| compound | symmetry | method | bulk modulus [GPa] |
|---|---|---|---|
| Ba2HfPtO6 | Fm-3m, #225 | GGA-PBEsol | 182 |
| Sn3Ge2C | I-4m2, #119 | GGA-PBEsol | 67 |
| ZnZrRuRh | F-43m, #216 | HSE | 190 |
| K2MgZnSTe2 | Cm, #8 | GGA-PBEsol | 22 |
| KB3S5 | P1, #1 | MACE-MPA-0 (machine-learned potential) | 26 |
| La2TaNbO8 | Cm, #8 | SevenNet-0 (machine-learned potential) | 112 |
| CuAgGa2Se4 | I-4 | GGA-PBEsol | 65 |
| CsCl-type MgLa | - | GGA-PBEsol | 37 |
| BaSr5Mg2Ag4 | I4/mmm | GGA-PBEsol | 27 |
| BaSnF4 | P4/mmm, #123 | GGA-PBEsol | 70 |
| InGaB2N4 | Amm2 | PET-MAD-S 1.6 (machine-learned potential) | 233 |
| BaNb2O6 | C2/m, #12 | SevenNet-l3i5 (machine-learned potential) | 81 |